Computed values

SrRuSi$_{3}$ [I4mm, #107], neutral missing silicon atom (4-fold site), periodic cell with 25 atoms / DFT-HSE06 / density of states N(E) averaged over approximately E$_{F}$ ± 0.4 eV 0.417 states/eV per atom
Pb$_{4}$S$_{2}$SeTe [P$\bar{1}$, #2], neutral missing selenium atom, periodic cell with 32 atoms / DFT-HSE06 / computed widest gap in the density of states around E$_{F}$ 0.712 eV / computed E$_{LUMO}$ − E$_{HOMO}$ 0.712 eV
Ag$_{3}$Zn$_{2}$F$_{8}$ [C2/m, #12] / DFT-PBEsol / bulk modulus 28 GPa
La3In2Ga [P-3m1], (10-10) surface, 18.8 Å film / r2SCAN+SOC / work function 3.01 eV
Y$_{2}$TaBiO$_{8}$ [I$\bar{4}$m2, #119] / TASK (remark: doubtful) / directionally averaged hole effective mass (harmonic mean) 2.255 m₀
α-Ge$_{3}$N$_{4}$, chromium on the germanium site (site 2 of 2), on 1 of 12 sublattice sites / DFT-HSE06 / substitution energy E$_{sub}$ 0.28 eV
Ag$_{2}$CuVTe$_{4}$ [P$\bar{4}$2m, #111], neutral missing copper atom, 32-atom supercell, elemental reference states / r2SCAN-L (remark: doubtful: it includes the strain energy of another functional's geometry) / formation enthalpy 0.64 eV
ZrCuGa [Pnma, #62], manganese on the copper site, on 1 of 8 sublattice sites / DFT-PBEsol / substitution energy E$_{sub}$ 0.42 eV
BaNiGe [P4/nmm], (101) surface, 11.3 Å film / BEEF-vdW (remark: doubtful: it includes the strain energy of another functional's geometry) / surface formation energy 0.58 J/m2
LaTiO$_{3}$ [C2/m, #12], (001) slab, 17.5-Å-thick slab / DFT-r2SCAN (remark: doubtful: the gap is so narrow that the bands may be crossed or inverted) / computed minimum direct band gap 0.196 eV [experimental value: bulk LaTiO3 (orthorhombic perovskite, Pnma): band gap = 0.2 eV (Mott gap)]
LaScSn$_{6}$ [P4/mmm, #123], neutral scandium-on-tin antisite defect (next to 4 Sc and 8 Sn), 32-atom supercell, elemental reference states / r2SCAN+D3(BJ)+SOC (remark: doubtful: it includes the strain energy of another functional's geometry) / formation enthalpy -1.54 eV
Al$_{7}$P$_{2}$AsSb$_{4}$ [R3m, #160] / DFT (LDA) / computed widest gap in the density of states around E$_{F}$ 0.329 eV / computed E$_{LUMO}$ − E$_{HOMO}$ 0.329 eV
AuHf [P4/nmm, #129], (001) slab, 18.8-Å-thick slab / DFT (LDA) / work function 3.64 eV
LaY$_{3}$Ga$_{4}$ [P4/mmm, #123], lead on the gallium site, on 1 of 16 sublattice sites / MS-PBEl / density of states N(E) averaged over approximately E$_{F}$ ± 0.4 eV 0.519 states/eV per atom
MgTi$_{4}$InN$_{2}$ [P$\bar{6}$m2, #187], (11$\bar{2}$0) slab, 4.6-Å-thick slab / DFT-r2SCAN / work function 3.58 eV
Pt$_{4}$InP [P4/mmm, #123], neutral missing phosphorus atom, 24-atom supercell, elemental reference states / LAK (remark: doubtful: it includes the strain energy of another functional's geometry) / formation enthalpy 2.06 eV